DFT results

Tl2HgCd3Te5 (space group Cm) by r2SCAN+rVV10, quasi-harmonic to first order => direction-averaged linear expansion coefficient α_L(300 K) computed with the r2SCAN functional 10.6 ppm/°C, r²SCAN mean coefficient of linear thermal expansion (CLTE) between 300 and 1000 K 10.8 ppm/°C, thermodynamic Gruneisen parameter γ_th at room temperature from the r2SCAN meta-GGA 0.94, thermal pressure coefficient αK_T at room temperature calculated with r²SCAN 1.12 MPa/K
TaCo3 (space group P63/mmc) by r2SCAN, quasi-harmonic to first order => direction-averaged linear expansion coefficient α_L(300 K) computed with the r2SCAN functional 9.8 ppm/°C, r²SCAN mean coefficient of linear thermal expansion (CLTE) between 300 and 1000 K 10.5 ppm/°C, thermodynamic Gruneisen parameter γ_th at room temperature from the r2SCAN meta-GGA 1.87, thermal pressure coefficient αK_T at room temperature calculated with r²SCAN 6.03 MPa/K
TiVN2 (space group I41/amd) by r2SCAN, quasi-harmonic to first order => direction-averaged linear expansion coefficient α_L(300 K) computed with the r2SCAN functional 6.3 ppm/°C, r²SCAN mean coefficient of linear thermal expansion (CLTE) between 300 and 1000 K 7.8 ppm/°C, thermodynamic Gruneisen parameter γ_th at room temperature from the r2SCAN meta-GGA 1.54, thermal pressure coefficient αK_T at room temperature calculated with r²SCAN 5.13 MPa/K
TaAu2 (space group I4/mmm) by r2SCAN, quasi-harmonic to first order => direction-averaged linear expansion coefficient α_L(300 K) computed with the r2SCAN functional 10.8 ppm/°C, r²SCAN mean coefficient of linear thermal expansion (CLTE) between 300 and 1000 K 11.0 ppm/°C, thermodynamic Gruneisen parameter γ_th at room temperature from the r2SCAN meta-GGA 2.44, thermal pressure coefficient αK_T at room temperature calculated with r²SCAN 5.76 MPa/K
Co2Ni4Si3 (space group Pnma) by r2SCAN, quasi-harmonic to first order => direction-averaged linear expansion coefficient α_L(300 K) computed with the r2SCAN functional 10.5 ppm/°C, r²SCAN mean coefficient of linear thermal expansion (CLTE) between 300 and 1000 K 11.5 ppm/°C, thermodynamic Gruneisen parameter γ_th at room temperature from the r2SCAN meta-GGA 1.88, thermal pressure coefficient αK_T at room temperature calculated with r²SCAN 6.52 MPa/K, r2SCAN a-axis CTE at room temperature 9.7 ppm/°C, r2SCAN b-axis CTE at room temperature 12.1 ppm/°C
Lu3InC (space group Pm-3m) by r2SCAN, quasi-harmonic to first order => direction-averaged linear expansion coefficient α_L(300 K) computed with the r2SCAN functional 8.0 ppm/°C, r²SCAN mean coefficient of linear thermal expansion (CLTE) between 300 and 1000 K 8.5 ppm/°C, thermodynamic Gruneisen parameter γ_th at room temperature from the r2SCAN meta-GGA 1.26, thermal pressure coefficient αK_T at room temperature calculated with r²SCAN 2.21 MPa/K